Computed values

Fe₅HfTi₄ (space group P4/mmm) by r2SCAN -> total magnetic moment per atom 0.0 μB per atom
Sr2RhIr3 (space group R-3m) by r2SCAN -> total magnetic moment per atom 0.0 μB per atom